compound, space group, system, theory, remark, result
wurtzite AlN, P63mc, "Sr_Al center, charge -1, atom: N with 3 Al at 1.82 Å and 1 Sr at 2.30 Å, 2.3 Å from the defect", PBEsol ΔSCF on r²SCAN geometries, such values missed their lab check, N 1s core-level binding energy shift from the defect-free crystal -1.53 eV
wurtzite GaN, -, "V_N-Zn_Ga associate, charge +2, atom: N with 3 Ga at 1.90 to 1.94 Å and 1 Zn at 1.94 Å, 1.9 Å from the defect", PBEsol ΔSCF on r²SCAN geometries, such values missed their lab check, N 1s core-level binding energy shift from the defect-free crystal 0.42 eV
clean NiAl(110), -, "N atom (bonded to 2 C and Al) of intact adsorbed Al(NMe2)3, adsorbed at a surface density of 1.08 × 10¹⁴ per cm²", PBEsol ΔSCF on r²SCAN+rVV10 geometries, not checked against measurements; the hole is probably overscreened in this small cell, "core-level N 1s binding-energy shift (relative to N bonded to 2 C and Al in gaseous Al(NMe2)3, after adding the adsorbate-free surface's work function) -1.05 eV"
"SiO2 (amorphous, 4.1 surface OH per nm²)", -, "N atom (in C11H24HfN3; bonded to H, 2 C and Hf; donating an H bond to O) of reacted HfCp(NMe2)3 (turned into C11H24HfN3 (with H from the slab, on O)), adsorbed at a surface density of 0.69 × 10¹⁴ per cm²", HSE06 ΔSCF on r²SCAN+rVV10 geometries, "not checked against measurements; one small patch, and a learned potential made the glass; the surface is metastable, as it has a lower form; other products may be lower", N 1s core-level shift (CLS) from the N site with 2 C and one Hf as bonded neighbors in gas-phase Hf(C5H5)(NMe2)3 2.41 eV
bare GaAs(110), -, "N atom (bonded to 2 C, and to Ga of the surface) of intact adsorbed pyridine, coverage 0.74 per nm²", PBEsol ΔSCF on r²SCAN+rVV10 geometries, "not checked against measurements; less sure, as electrons probably drifted into a level that the hole pulls down", core-level N 1s binding-energy shift (relative to N bonded to 2 C in gaseous pyridine) 0.11 eV
Si2N2O on Si(001), -, N atom (bonded to 3 Si at 1.77 to 1.83 Å; 0.1 Å into the Si from the interface) in a stack, HSE06 ΔSCF, atoms' shifts narrowly missed their lab check; one small model of the interface; includes this model's interface dipole, N 1s binding energy shift relative to the average inside the amorphous Si2N2O -0.06 eV
β-Si3N4, -, "Zn_Si center, charge -2, atom: N with 2 Si at 1.65 Å and 1 Zn at 1.93 Å, 1.9 Å from the defect", HSE06 ΔSCF on r²SCAN geometries, such values missed their lab check, N 1s binding energy shift with respect to the corresponding site in the pristine bulk -2.52 eV; N 1s core-level shift with respect to the site-averaged pristine bulk value -2.41 eV
Si4O5N2 on Si(001), -, N atom (bonded to 1 H at 1.01 Å and 2 Si at 1.71 to 1.73 Å; 4.6 Å into the amorphous Si4O5N2 from the interface) in a stack, HSE06 ΔSCF, atoms' shifts narrowly missed their lab check; one small model of the interface, N 1s binding energy shift relative to the average inside the amorphous Si4O5N2 0.48 eV
pristine p(2×2)-reconstructed Ge(100) with buckled dimers, -, "N atom (in C9H24HfN3; bonded to 2 C and Hf, and to Ge of the surface; one of 2 alike) of the adsorbed product of the step Hf(NEtMe)4 → Hf(NEtMe)3* + NEtMe*, adsorbed at a surface density of 0.78 × 10¹⁴ per cm²", PBEsol ΔSCF on r²SCAN+rVV10 geometries, not checked against measurements; the product may have lower forms, XPS chemical shift of N 1s referenced to N bonded to 2 C and one Hf in TEMAHf vapor 0.76 eV
"Ru(0001), with a full layer of H in fcc hollows", -, "N atom (bonded to 2 C and Hf; N-C 1.45 Å, N-Hf 2.05 Å; one of 2 alike) of intact adsorbed Hf(NMe2)4, coverage 0.99 per nm²", RPBE ΔSCF on r²SCAN+rVV10 geometries, "not checked against measurements; partly dissociated, with a bond stretched by over 18%; a bond of the surface opens; the hole is probably overscreened in this small cell; a charge-transfer final state, so the main line may lie higher", N 1s core-level shift relative to N bonded to 2 C and Hf in gas-phase Hf(NMe2)4 (adsorbate-free surface's work function added) -0.40 eV
bixbyite In2O3, Ia-3, "N on O's site next to Zr on In's site, charge 0, on the In site with 6 O at 2.13 to 2.23 Å, atom: N with 1 Zr at 2.07 Å and 3 In at 2.13 to 2.21 Å, part of the defect", r²SCAN ΔSCF, such values missed their lab check, N 1s XPS chemical shift vs. N on the O site (q = -1) 0.45 eV; N 1s initial-state CLS vs. N_O (q = -1) 0.35 eV; final-state relaxation contribution to the N 1s BE shift (reference: N on the O sublattice at charge -1) 0.10 eV
hydroxylated m-HfO2(-111) slab with 2.3 singly coordinated and 2.3 bridge-bonded OH groups per nm² of surface, -, "N atom (bonded to 3 F, and to Hf of the surface) of intact adsorbed NF3, adsorbed at a surface density of 0.76 × 10¹⁴ per cm²", HSE06 ΔSCF on r²SCAN+rVV10 geometries, "not checked against measurements; at best metastable, as a reacted form is lower; less sure, as electrons probably drifted into a level that the hole pulls down", N 1s chemical shift referenced to the nitrogen atom bonded to 3 F in the free NF3 molecule -1.30 eV